Computed values

1. Mg₂Sc₂Cu in I4/mmm, #139: DFT (LDA) elastic modulus C33 58.98 GPa, elastic modulus C44 56.65 GPa, polycrystalline Poisson's ratio ν (Hill average) 0.294, longitudinal acoustic velocity (polycrystalline average) 5.356 km s⁻¹, transverse wave speed c_T in a polycrystalline solid 2.890 km s⁻¹, Debye temperature from elastic constants 358.8 K